Computed values

PBEsol0 gives Ca$_{4}$BiTe$_{2}$Br [I4/mmm, tetragonal] (P = 1.5 GPa) a computed smallest direct gap of 2.174 eV.